β-Si3N4(0001) with mixed OH/NH termination (6.0 and 6.0 groups per nm², respectively), reaction O-H* + Ru(EtCp)(dmpd) → O-Ru(dmpd)* + EtCpH (Ru(EtCp)(dmpd) = (2,4-dimethylpentadienyl)(ethylcyclopentadienyl)ruthenium), 1.50 nm² surface unit cell, gas-phase pressure of 10 Pa by transition-state theory on HSE06-D3(BJ)//r2SCAN+rVV10 (remark: r2SCAN+rVV10 missed its lab check on sticking probabilities; the slab has a lower form; with estimated vibrations) => log10 of the site-normalized net reaction rate in s⁻¹ at 150 °C, with competing channels neglected -17.5, log10 of the site-normalized net reaction rate in s⁻¹ at 250 °C, with competing channels neglected -14.1, log10 of the site-normalized net reaction rate in s⁻¹ at 350 °C, with competing channels neglected -11.9, log10 of the site-normalized net reaction rate in s⁻¹ at 450 °C, with competing channels neglected -10.2
methylated amorphous SiO2 (a model of SiOCH), with 2.8 Si-CH3 and 1.4 OH per nm², reaction O-H* + Ru(EtCp)(dmpd) → O-Ru(EtCp)* + Hdmpd (Ru(EtCp)(dmpd) = (2,4-dimethylpentadienyl)(ethylcyclopentadienyl)ruthenium) at a full inhibitor layer of acetic acid (bound by AcOH + OH* → C2H3O2* + H2O; 0.7 per nm²), 1.45 nm² cell, gas at 10 Pa by transition-state theory on optB88-vdW//r2SCAN+rVV10 (remark: not checked against measurements; one patch of a glass that a learned potential made; the slab may have a lower form; the top may be a constrained point on the way into the layer; with estimated vibrations) => log10 of the site-normalized net reaction rate in s⁻¹ at 150 °C, with competing channels neglected -11.9, log10 of the site-normalized net reaction rate in s⁻¹ at 250 °C, with competing channels neglected -8.7, log10 of the site-normalized net reaction rate in s⁻¹ at 350 °C, with competing channels neglected -6.7
bare Mo(110), reaction MoO2Cl2 → MoO2Cl* + Cl* at a full inhibitor layer of hexafluoroacetylacetone (enol) (bound by Hhfac → C5HO2F6* + ½ H2; 2.6 per nm²), 1.54 nm² cell, gas at 10 Pa by transition-state theory on r2SCAN+rVV10 (remark: not checked against measurements; from a constrained structure, not a true saddle; other bonds change too; the top may be a constrained point on the way into the layer; with estimated vibrations) => log10 of the site-normalized net reaction rate in s⁻¹ at 250 °C, with competing channels neglected -14.5, log10 of the site-normalized net reaction rate in s⁻¹ at 400 °C, with competing channels neglected -11.5, log10 of the site-normalized net reaction rate in s⁻¹ at 550 °C, with competing channels neglected -9.5
bare Ru(0001), reaction Hf(NMe2)4 → Hf(NMe2)3* + NMe2* (Hf(NMe2)4 = tetrakis(dimethylamido)hafnium) at a full inhibitor layer of iodoethane (bound by EtI → C2H4* + I* + ½ H2; 2.5 per nm²), 1.57 nm² cell, gas at 10 Pa by transition-state theory on rev-vdW-DF2//r2SCAN+rVV10 (remark: not checked against measurements; from a constrained structure, not a true saddle; the inhibitors move aside, over an unknown barrier; the product can fall back, so it assumes a further step that takes 1 s; with estimated vibrations) => log10 of the site-normalized net reaction rate in s⁻¹ at 150 °C, with competing channels neglected -23.0, log10 of the site-normalized net reaction rate in s⁻¹ at 250 °C, with competing channels neglected -22.4, log10 of the site-normalized net reaction rate in s⁻¹ at 350 °C, with competing channels neglected -22.0
OH-terminated amorphous HfO2 (6.7 OH nm⁻²), reaction O-[C5H13O2Si]* + Hf(NEtMe)4 → O-Hf(NEtMe)3* + [C5H13O2Si]NEtMe* (Hf(NEtMe)4 = tetrakis(ethylmethylamido)hafnium) at a full inhibitor layer of trimethoxy(propyl)silane (bound by Si(nPr)(OMe)3 + H* → SiC5H13O2* + CH4O; 2.5 per nm²), less one molecule per cell,, 1.19 nm² surface unit cell, gas-phase pressure of 10 Pa by transition-state theory on HSE06-D3(BJ)//r2SCAN+rVV10 (remark: not checked against measurements; a by-product's leaving isn't counted; an unconfirmed saddle; crowded by its periodic images; one patch of a glass that a learned potential made; other bonds change too; the product can fall back, so it assumes a further step that takes 1 s; with estimated vibrations) => log10 of the site-normalized net reaction rate in s⁻¹ at 150 °C, with competing channels neglected -17.5, log10 of the site-normalized net reaction rate in s⁻¹ at 250 °C, with competing channels neglected -17.7, log10 of the site-normalized net reaction rate in s⁻¹ at 350 °C, with competing channels neglected -18.1
W(110) (clean surface), reaction Hf(NEtMe)4 → C12H31HfN4* + H* (by C-H scission; Hf(NEtMe)4 = tetrakis(ethylmethylamido)hafnium) at a full inhibitor layer of butylphosphonic acid (bound by BuPO3H2 → PC4H10O3* + ½ H2; 5.4 per nm²), 1.48 nm² surface unit cell, gas-phase pressure of 10 Pa by transition-state theory on rev-vdW-DF2//r2SCAN+rVV10 (remark: not checked against measurements; from a constrained structure, not a true saddle; the final products' energy is unknown; with estimated vibrations) => log10 of the site-normalized net reaction rate in s⁻¹ at 150 °C, with competing channels neglected -95.6, log10 of the site-normalized net reaction rate in s⁻¹ at 250 °C, with competing channels neglected -78.7, log10 of the site-normalized net reaction rate in s⁻¹ at 350 °C, with competing channels neglected -67.2
amorphous Al2O3 with 7.2 OH per nm², reaction O-H* + MoO2Cl2 → O-MoO2Cl* + HCl at a full inhibitor layer of methanethiol (bound by MeSH + OH* → CH3S* + H2O; 4.5 per nm²), less one molecule per cell,, 1.11 nm² cell, gas at 10 Pa by transition-state theory on optB88-vdW//r2SCAN+rVV10 (remark: not checked against measurements; an unconfirmed saddle; one patch of a glass that a learned potential made; the separated products may be too high; the slab has a lower form; with estimated vibrations) => log10 of the site-normalized net reaction rate in s⁻¹ at 250 °C, with competing channels neglected -2.0, log10 of the site-normalized net reaction rate in s⁻¹ at 400 °C, with competing channels neglected -2.0, log10 of the site-normalized net reaction rate in s⁻¹ at 550 °C, with competing channels neglected -2.0
Cu(111) (clean surface), reaction Ru(tmm)(CO)3 → Ru(tmm)(CO)2* + CO* (Ru(tmm)(CO)3 = tricarbonyl(trimethylenemethane)ruthenium) at a full inhibitor layer of ethanol (bound by EtOH → C2H5O* + ½ H2; 4.7 per nm²), 1.48 nm² surface unit cell, gas-phase pressure of 10 Pa by transition-state theory on r2SCAN+rVV10 (remark: not checked against measurements; the inhibitors move aside, over an unknown barrier; the product can fall back, so it assumes a further step that takes 1 s; the top may be a constrained point on the way into the layer; with estimated vibrations) => log10 of the site-normalized net reaction rate in s⁻¹ at 150 °C, with competing channels neglected -15.7, log10 of the site-normalized net reaction rate in s⁻¹ at 250 °C, with competing channels neglected -15.2, log10 of the site-normalized net reaction rate in s⁻¹ at 350 °C, with competing channels neglected -14.9